PET-OMat-S (machine-learned potential) predicts that ZnRbCsS (space group F-43m, No. 216) has a mean atomic volume of 36.0 Å³ per atom.

r²SCAN gives NaO3 (space group P2_1, No. 4) (uniaxial strain ε = +1% along [001]) a lowest ω_opt(Γ) (< 0 if imaginary) of 82.80 cm⁻¹.

r²SCAN gives GaIr2YCa (space group Imm2, No. 44) (shear strain of +4.5% between the [001] and [100] directions) a mean density of states in a window of roughly ±0.2 eV centred on EF of 0.524 states/eV per atom, an elastic strain energy of 5.961 meV per atom and a τ of 2.086 GPa.

PBEsol gives Y3LiCu2 (space group P4/mmm) an in-plane ρ0 × λ (⊥ c) of 12.18 10⁻¹⁶ Ω m², a c-axis resistivity–mean free path product of 19.18 10⁻¹⁶ Ω m², a Poisson's ratio (Voigt–Reuss–Hill average) of 0.259, a longitudinal acoustic velocity (polycrystalline average) of 4.170 km s⁻¹, a polycrystalline transverse sound velocity of 2.377 km s⁻¹ and a Debye temperature from elastic constants of 282.5 K.

LDA predicts that Sb2ScAlO6 (space group R3m, No. 160) has a single-crystal elastic constant C33 of 177.1 GPa, a single-crystal elastic constant C44 of 24.52 GPa, a highest zone-center phonon frequency of the computed cell of 765.8 cm⁻¹, an energy relative to the composition-weighted average of SbAlO3 and SbScO3 in their R3m forms of 8.101 meV per atom, a Poisson's ratio (Voigt–Reuss–Hill average) of 0.320 and a longitudinal acoustic velocity (polycrystalline average) of 5.559 km s⁻¹.

r²SCAN gives Sn8CoFe3 (space group P422, No. 89) a unit cell dimension a of 6.524 angstrom, a c-axis length of 5.426 angstrom, a theoretical density of 8.455 g/cm3 and a ⟨dNN⟩ of 2.745 angstrom.

MACE-MPA-0 (machine-learned potential) gives Ca2SnTe3 (space group P-3m1) a lowest ω_opt(Γ) (< 0 if imaginary) of 43.32 cm⁻¹.

TM gives rocksalt InN (uniaxial strain ε = -1% along [111]) (remark: doubtful: the gap is so narrow that the bands may be crossed or inverted) a theoretical energy band gap of 0.03 eV. Measurements on unstrained InN (P63mc) find a band gap of 0.7 eV (300 K, direct).